DFT results

1. rhombohedral BiSb [No. 160], +1.5% biaxial strain in the (11-20) plane: PBEsol energy difference ΔE with respect to the unstrained lattice 3.239 meV atom⁻¹, mean biaxial stress (tension positive) 1.070 GPa